| Formula | System | Functional | Remark | Result |
|---|---|---|---|---|
| otherwise clean Si(001)-2×1, strained by +3.0% in its plane | reaction GeH3* → GeH2* + H* (decomposition of an adsorbed fragment; the group's H moves to a surface Si atom that is two bonds from its site, and its Ge atom bonds to a surface Si atom that is bonded to its site) at the two atoms of one dimer (Si-GeH3 and Si-H), 2.51 nm² cell | transition-state theory on rev-vdW-DF2//r2SCAN+rVV10 | r2SCAN+rVV10 missed its lab check on barriers; a bare dimer is flat rather than buckled in some state; on this stretched face a flat dimer may be lower; the path was followed in a higher electronic state | lg(k/s⁻¹) at 400 °C 8.2; lg(k/s⁻¹) at 600 °C 9.1; lg(k/s⁻¹) at 800 °C 9.7; lg(k/s⁻¹) at 1000 °C 10.1 |
| low-cristobalite SiO2(101) with 4.9 single silanol groups per square nanometre | reaction O-Si(SiCl3)Cl2* + H2O → O-Si(SiCl3)Cl(OH)* + HCl (co-reactant's ligand exchange; following O-H* + Si2Cl6 → O-Si(SiCl3)Cl2* + HCl; the grafted Si is bonded to one O of the surface; SiCl3 = trichlorosilyl), 1.63 nm² cell | transition-state theory on ωB97M-V//r2SCAN+rVV10 | r2SCAN+rVV10 missed its lab check on barriers | log10 k_ads→TS (k in s⁻¹) at 300 °C 7.5; log10 k_ads→TS (k in s⁻¹) at 400 °C 8.2 |